First-principles data

At the r²SCAN on HSE06 geometries level, Mg on Hf's site next to Si on Hf's site in monoclinic HfO2 (space group P21/c) (charge -1, spin 1/2, about C1 symmetry) (remark: this charge is never the stable one) shows a net spin on all the Hf atoms of -0.02 electrons, a net spin on all the Mg atoms of 0.00 electrons, a net spin on all the O atoms of 1.02 electrons and a net spin on all the Si atoms of 0.00 electrons.